First-principles data

* Si dangling bond with two N and one O back bonds near the Si(001)/Si2N2O interface, 3.4 angstroms inside the Si2N2O (amorphous) from interface 2: HSE (remark: one site in one model; one charge is only metastable; this method missed its lab check) ε(+1/-1) − E_VBM, a-Si2N2O 3.28 eV, CTL (+1/-1) depth below the a-Si2N2O CBM 1.72 eV, energy of the 0/-1 charge transition level above the valence-band maximum of silicon 1.46 eV, CTL (0/-1) depth below the Si CBM -0.33 eV, ε(0/-1) − E_VBM, a-Si2N2O 3.12 eV, CTL (0/-1) depth below the a-Si2N2O CBM 1.89 eV